DFT results

Q: What does r2SCAN+rVV10 give for PbGeTeO6 (space group #149)?
A: The average volume per atom is 13.6 Å³ per atom.

Q: What does DFT-r2SCAN give for FeHf7Zr8O32 (space group I-42m)?
A: The average volume per atom is 11.2 Å³ per atom.